First-principles data

## HfSb2 (hafnium diantimonide) [P4/nmm], strained +6.75% in shear between [110] and [001]
DFT-r2SCAN results
wavenumber of the lowest-lying optical phonon at the Brillouin zone centre (negative if imaginary): 60.48 cm-1